DFT results

Calculations on carbon interfacial diffusion at the coincidence-lattice interface of Rh(111) against Ta-terminated WC-type TaN(0001) (16:13 supercell match, relative rotation 13.9°, with the strain (1.5% and 1.5%) applied to TaN) with RPBE (remark: the same calculation in r2SCAN missed its lab check; an idealized interface) yield an energy of the interstitial C above the most stable state of C there of 0.00 eV.